Task: estimate the r2SCAN result for Zr2PdN (Cmcm) (remark: metallic, and in good metals electrons carry most of the heat).
Answer: Pugh ratio (K/G) 2.95, longitudinal acoustic velocity 5.72 km s⁻¹, S-wave velocity V_S 2.76 km s⁻¹, v_m 3.11 km s⁻¹, Θ_D 371 K and κ_ph,min 1.0 W m⁻¹ K⁻¹

Q: What does r2SCAN give for RbGd2F7 (Cmmm)?
A: The Pugh ratio (K/G) is 2.90, the longitudinal acoustic velocity is 4.04 km s⁻¹, the S-wave velocity V_S is 1.96 km s⁻¹, the v_m is 2.21 km s⁻¹, the Θ_D is 250 K and the κ_ph,min is 0.64 W m⁻¹ K⁻¹.

Task: estimate the r2SCAN result for HoCd2 (P6/mmm) (remark: metallic, and in good metals electrons carry most of the heat).
Answer: Pugh ratio (K/G) 1.79, longitudinal acoustic velocity 3.49 km s⁻¹, S-wave velocity V_S 1.98 km s⁻¹, v_m 2.20 km s⁻¹, Θ_D 228 K and κ_ph,min 0.50 W m⁻¹ K⁻¹

Task: estimate the r2SCAN result for V3Ni2Rh3 (Pmmm) (remark: metallic, and in good metals electrons carry most of the heat).
Answer: Pugh ratio (K/G) 2.06, longitudinal acoustic velocity 6.40 km s⁻¹, S-wave velocity V_S 3.47 km s⁻¹, v_m 3.88 km s⁻¹, Θ_D 496 K and κ_ph,min 1.4 W m⁻¹ K⁻¹

Q: What does r2SCAN give for NiInGa (F-43m) (remark: metallic, and in good metals electrons carry most of the heat)?
A: The Pugh ratio (K/G) is 2.76, the longitudinal acoustic velocity is 4.45 km s⁻¹, the S-wave velocity V_S is 2.20 km s⁻¹, the v_m is 2.47 km s⁻¹, the Θ_D is 284 K and the κ_ph,min is 0.74 W m⁻¹ K⁻¹.

Task: estimate the r2SCAN+U result for Fe10OF19 (Amm2).
Answer: Pugh ratio (K/G) 3.43, longitudinal acoustic velocity 6.06 km s⁻¹, S-wave velocity V_S 2.78 km s⁻¹, v_m 3.13 km s⁻¹, Θ_D 406 K and κ_ph,min 1.2 W m⁻¹ K⁻¹

Q: What does r2SCAN give for La2Pd6Cu (C2/m) (remark: metallic, and in good metals electrons carry most of the heat)?
A: The Pugh ratio (K/G) is 3.80, the longitudinal acoustic velocity is 4.06 km s⁻¹, the S-wave velocity V_S is 1.79 km s⁻¹, the v_m is 2.02 km s⁻¹, the Θ_D is 227 K and the κ_ph,min is 0.60 W m⁻¹ K⁻¹.

Task: estimate the r2SCAN result for ZrTaW (Imma) (remark: metallic, and in good metals electrons carry most of the heat).
Answer: Pugh ratio (K/G) 3.15, longitudinal acoustic velocity 4.53 km s⁻¹, S-wave velocity V_S 2.14 km s⁻¹, v_m 2.41 km s⁻¹, Θ_D 267 K and κ_ph,min 0.68 W m⁻¹ K⁻¹